First-principles data

N3≡Si• dangling bond near the Si3N4/Al0.25Ga0.75N polar-face interfaces, 1.0 Å into the amorphous Si3N4 from interface 2, the N face, (000-1), of Al0.25Ga0.75N against Si3N4, total charge +1, reaction: Si-H + H on an anion → bare Si + H2 by DFT-HSE06 (remark: one path at one site in one model; the bonds that change differ from those named; the end is hardly a minimum; not checked against measurements) → relative energy of the final state (zero = isolated neutral dangling bond + H2 gas + hole at E_V of Al0.25Ga0.75N) -2.70 eV